DFT results

Q: What does DFT (r2SCAN) give for CsRbSnClI5 in Imm2?
A: The theoretical VBM–CBM gap is 0.6 eV.

Q: What does DFT (r2SCAN) give for AsCeNi in P63/mmc, No. 194?
A: The theoretical VBM–CBM gap is 0.0 eV.

Task: estimate the DFT (LDA) result for a sheet of NbOBrI in C2 (1 layer).
Answer: theoretical VBM–CBM gap 0.7 eV

Q: What does hybrid DFT (HSE06) give for a freestanding sheet of Hf2S8TiZr?
A: The theoretical VBM–CBM gap is 1.7 eV.